First-principles data

Calculations on Rh$_8$Fe (space group I4/mmm, no. 139) (4 GPa) with PBEsol+DMFT yield a largest lasting moment of a d shell in the paramagnet of 2.060 μB, a largest instantaneous moment of a d shell of 2.600 μB and a mass enhancement of the quasiparticles of 2.085. With PBEsol+DMFT, we obtain for BaSrRhGe (space group R3m, no. 160) (biaxial ε$_∥$ = -3%, (0001) plane) a largest lasting moment of a d shell in the paramagnet of 0.054 μB, a largest instantaneous moment of a d shell of 1.081 μB and a mass enhancement of the quasiparticles of 1.038. Calculations on Co4Pd3Ni2 (space group C2/m) with PBEsol+DMFT yield a largest lasting moment of a d shell in the paramagnet of 1.481 μB, a largest instantaneous moment of a d shell of 1.840 μB and a mass enhancement of the quasiparticles of 3.542. Calculations on CaCuO2 (space group Cmmm) (at 8 GPa) with PBEsol+DMFT yield a largest lasting moment of a d shell in the paramagnet of 0.765 μB and a largest instantaneous moment of a d shell of 0.910 μB. Calculations on BaPd$_2$Sb$_2$ (space group I4/mmm, no. 139) with PBEsol+DMFT yield a largest lasting moment of a d shell in the paramagnet of 0.019 μB, a largest instantaneous moment of a d shell of 0.652 μB and a mass enhancement of the quasiparticles of 1.014. Calculations on Ti$_2$CrIr$_2$CuGa$_2$ (space group Fmm2, no. 42) with PBEsol+DMFT yield a largest lasting moment of a d shell in the paramagnet of 1.496 μB, a largest instantaneous moment of a d shell of 2.398 μB and a mass enhancement of the quasiparticles of 1.967. Calculations on La2MnO4 (space group I4/mmm) with PBEsol+DMFT yield a largest lasting moment of a d shell in the paramagnet of 4.586 μB and a largest instantaneous moment of a d shell of 4.634 μB. With PBEsol+DMFT, we obtain for Ca$_2$NiZn$_2$ (space group Immm, no. 71) a largest lasting moment of a d shell in the paramagnet of 0.027 μB, a largest instantaneous moment of a d shell of 0.873 μB and a mass enhancement of the quasiparticles of 1.059. Calculations on TiMn$_2$Te$_6$ (space group C2/m, no. 12) with PBEsol+DMFT yield a largest lasting moment of a d shell in the paramagnet of 2.899 μB and a largest instantaneous moment of a d shell of 3.177 μB. Calculations on Co$_4$PdCu (space group P$\bar{6}$, no. 174) (constrained to the Co$_4$NiCu lattice) with PBEsol+DMFT yield a largest lasting moment of a d shell in the paramagnet of 0.981 μB, a largest instantaneous moment of a d shell of 1.640 μB and a mass enhancement of the quasiparticles of 2.441. Calculations on ZrNbCN (space group Pmma) (+1% biaxial strain in the (001) plane) with PBEsol+DMFT yield a largest lasting moment of a d shell in the paramagnet of 0.038 μB, a largest instantaneous moment of a d shell of 1.646 μB and a mass enhancement of the quasiparticles of 1.042. With PBEsol+DMFT, we obtain for Ba2CaCu2Tl2O8 (space group I4/mmm) (at 12 GPa) a largest lasting moment of a d shell in the paramagnet of 0.105 μB, a largest instantaneous moment of a d shell of 0.715 μB and a mass enhancement of the quasiparticles of 1.339. Calculations on Zr$_2$TiPt$_4$Si$_4$ (space group Immm, no. 71) (under uniaxial strain of +1.2% in the [010] direction) with PBEsol+DMFT yield a largest lasting moment of a d shell in the paramagnet of 0.250 μB, a largest instantaneous moment of a d shell of 1.629 μB and a mass enhancement of the quasiparticles of 1.113. Calculations on TaFeIrNi (space group Pmmm, no. 47) with PBEsol+DMFT yield a largest lasting moment of a d shell in the paramagnet of 0.959 μB, a largest instantaneous moment of a d shell of 1.951 μB and a mass enhancement of the quasiparticles of 2.016. Calculations on TiMo$_4$Co (space group C2/m, no. 12) with PBEsol+DMFT yield a largest lasting moment of a d shell in the paramagnet of 0.835 μB, a largest instantaneous moment of a d shell of 1.764 μB and a mass enhancement of the quasiparticles of 1.669. Calculations on Ti2IrAl3 (space group Cmmm) with PBEsol+DMFT yield a largest lasting moment of a d shell in the paramagnet of 0.226 μB, a largest instantaneous moment of a d shell of 1.640 μB and a mass enhancement of the quasiparticles of 1.208.